{"compound": "RuSn₂", "space_group": "#140", "system": "(1 0 0)-oriented surface, film thickness 6.4 Å", "method": "hybrid DFT (HSE06)", "remark": "doubtful: it includes the strain energy of another functional's geometry", "specific surface energy [J/m²]": 1.0}
{"compound": "CoIr₂Ni", "space_group": "#119", "system": "(1 0 0)-oriented surface, film thickness 7.2 Å", "method": "hybrid DFT (HSE06)", "remark": "doubtful: it includes the strain energy of another functional's geometry", "specific surface energy [J/m²]": 1.0}